{"compound": "Pb₂SnGeSe₄", "space_group": "P4/mmm, no. 123", "method": "GGA-PBEsol", "crystal density [g/cm^3]": 7.240, "mean nearest-neighbor separation [Å]": 2.978, "unit-cell parameter a [Å]": 5.957, "c lattice constant [Å]": 5.956, "mean Pb–neighbor distance (6 nearest neighbors) [Å]": 2.978, "mean Ge–neighbor distance (6 nearest neighbors) [Å]": 2.978}